compound & space group & system & functional & remark & result \\
\hline
CuPt-ordered In$_{0.5}$Al$_{0.5}$P & - & -2% biaxial strain in the (0001) plane & GGA-PBEsol & - & lowest optical phonon at the zone centre (negative if imaginary) 71.19 cm⁻¹; mean lattice thermal conductivity at 300 K 35.27 W/(m K); lattice thermal conductivity across the c axis at 300 K 38.35 W/(m K); lattice thermal conductivity along the c axis at 300 K 29.11 W/(m K); mean lattice thermal conductivity at 300 K with a single isotope of each element 35.39 W/(m K) \\
fluorite-type LuH2 & Fm-3m & - & r²SCAN & - & lowest optical phonon at the zone centre (negative if imaginary) 976.9 cm⁻¹; electron-phonon coupling constant λ 0.325; electrons' mean free path at 300 K 10.27 nm \\
CdZn2In2O6 & R3m & at 2.5 GPa & HSE & - & lowest optical phonon at the zone centre (negative if imaginary) 44.41 cm⁻¹ \\
Cs$_2$K$_2$ZnBi$_2$ & #166 & - & GGA-PBEsol & - & lowest optical phonon at the zone centre (negative if imaginary) 19.35 cm⁻¹ \\
Ba2SnPbO6 & C2/m & -1% uniaxial strain along [100] & HSE & - & lowest optical phonon at the zone centre (negative if imaginary) 41.34 cm⁻¹ \\
FrAu$_3$S$_2$ & #164 & - & GGA-PBEsol & - & lowest optical phonon at the zone centre (negative if imaginary) 34.25 cm⁻¹; mean electronic relative permittivity 5.921; long-wavelength refractive index (mean over directions) 2.433; birefringence (extraordinary less ordinary index) -0.559 \\
MgZn3Se2Te2 & P3m1 & -3.6% biaxial strain in the (0001) plane, other dimensions held & GGA-PBEsol & - & lowest optical phonon at the zone centre (negative if imaginary) 19.21 cm⁻¹ \\
Y$_4$ZnAl & #123 & - & PET-OMat-S (machine-learned potential) & - & lowest optical phonon at the zone centre (negative if imaginary) 67.86 cm⁻¹ \\
MgIn2Se4 & R-3m & - & r²SCAN+D3(BJ) & - & lowest optical phonon at the zone centre (negative if imaginary) 26.84 cm⁻¹ \\
ordered Ba$_{0.5}$Ca$_{0.5}$LiP & #164 & - & GGA-PBEsol & - & lowest optical phonon at the zone centre (negative if imaginary) 83.23 cm⁻¹; mean lattice thermal conductivity at 300 K 1.574 W/(m K); lattice thermal conductivity across the c axis at 300 K 1.859 W/(m K); lattice thermal conductivity along the c axis at 300 K 1.002 W/(m K); mean lattice thermal conductivity at 300 K with a single isotope of each element 1.587 W/(m K) \\
Pt2S2SeTe & Pm & - & rVV10 & - & lowest optical phonon at the zone centre (negative if imaginary) 93.27 cm⁻¹ \\
ordered CdS$_{0.8}$Se$_{0.2}$ & #8 & - & GGA-PBEsol & - & lowest optical phonon at the zone centre (negative if imaginary) 40.20 cm⁻¹ \\
KRhSe$_2$ & #166 & - & LDA & - & lowest optical phonon at the zone centre (negative if imaginary) 114.6 cm⁻¹ \\
Y$_2$Sc$_2$InN$_5$ & #160 & - & PET-OMat-S (machine-learned potential) & - & lowest optical phonon at the zone centre (negative if imaginary) 81.73 cm⁻¹; mean lattice thermal conductivity at 300 K 6.867 W/(m K); lattice thermal conductivity across the c axis at 300 K 7.577 W/(m K); lattice thermal conductivity along the c axis at 300 K 5.449 W/(m K); mean lattice thermal conductivity at 300 K with a single isotope of each element 6.870 W/(m K) \\
ordered CuS$_{0.25}$Se$_{0.25}$Te$_{0.5}$ & #156 & +3% biaxial strain in the (10-10) plane & MACE-MPA-0 (machine-learned potential) & - & lowest optical phonon at the zone centre (negative if imaginary) 33.44 cm⁻¹ \\
WAuNi$_2$ & #119 & - & HSE & - & lowest optical phonon at the zone centre (negative if imaginary) 121.2 cm⁻¹ \\
LaNi2Ga & R-3m & - & r²SCAN & - & lowest optical phonon at the zone centre (negative if imaginary) 78.16 cm⁻¹ \\
C2HgN2S2 & C2/m & at 0.5 GPa & r²SCAN+D3(BJ) & - & lowest optical phonon at the zone centre (negative if imaginary) 30.57 cm⁻¹ \\
Si4C3Ge & Pmm2 & - & r²SCAN & - & lowest optical phonon at the zone centre (negative if imaginary) 150.1 cm⁻¹ \\
Cs2ZrCl6 & P-3m1 & +1% uniaxial strain along [1-100] & HSE & - & lowest optical phonon at the zone centre (negative if imaginary) 34.77 cm⁻¹ \\
CsKAg2Te2 & P-3m1 & - & GGA-PBEsol & - & lowest optical phonon at the zone centre (negative if imaginary) 35.92 cm⁻¹ \\
ordered Rb$_{0.5}$Li$_{0.5}$IO$_3$ & #6 & - & GGA-PBEsol & - & lowest optical phonon at the zone centre (negative if imaginary) 50.14 cm⁻¹; mean electronic relative permittivity 3.381; long-wavelength refractive index (mean over directions) 1.839 \\
NaAgHgGeSSe$_3$ & #1 & +2% biaxial strain in the (010) plane & PET-OMat-S (machine-learned potential) & - & lowest optical phonon at the zone centre (negative if imaginary) 21.75 cm⁻¹ \\
Sr$_2$Cu$_2$MgO$_2$Se$_2$ & #139 & - & HSE & - & lowest optical phonon at the zone centre (negative if imaginary) 61.67 cm⁻¹ \\
Ti4ZnInO2 & P-6m2 & - & PET-OMAD-S (machine-learned potential) & - & lowest optical phonon at the zone centre (negative if imaginary) 77.66 cm⁻¹ \\
wurtzite GaN & - & - & r²SCAN & - & lowest optical phonon at the zone centre (negative if imaginary) 142.6 cm⁻¹ \\
VSe & #194 & -1.6% biaxial strain in the (0001) plane & HSE & not the ground state & lowest optical phonon at the zone centre (negative if imaginary) 160.3 cm⁻¹ \\
AgCu$_2$SbTe$_4$ & #121 & at 4 GPa & PET-OMat-S (machine-learned potential) & - & lowest optical phonon at the zone centre (negative if imaginary) 26.13 cm⁻¹ \\
AgCuAl$_2$Te$_4$ & #121 & - & PET-OMAD-S (machine-learned potential) & - & lowest optical phonon at the zone centre (negative if imaginary) 42.74 cm⁻¹ \\
hexagonal PtSn & - & +0.8% biaxial strain in the (11-20) plane & GGA-PBEsol & - & lowest optical phonon at the zone centre (negative if imaginary) 75.80 cm⁻¹ \\
Mg$_3$Hf$_3$NiPd$_5$ & #35 & at 16 GPa & GGA-PBEsol & - & lowest optical phonon at the zone centre (negative if imaginary) 87.82 cm⁻¹ \\
CaYCu$_2$Ga$_4$ & #38 & - & PET-OMat-S (machine-learned potential) & - & lowest optical phonon at the zone centre (negative if imaginary) 81.25 cm⁻¹ \\